Computed values

We ran hybrid DFT (HSE06) on Ru on Ti's site in rutile TiO2 [P42/mnm] (net spin 3 μB at charge +1 and 2 μB at charge 0, in a metastable form at charge +1) (remark: depends on the cell's size; the host also self-traps holes; such barriers missed their lab check, and real ones can be far lower) and found that its Eb,p (classical, CC diagram, q = 0 before capture) is 0.17 eV and its Marcus activation energy for hole capture by the defect in charge state 0 is 0.16 eV.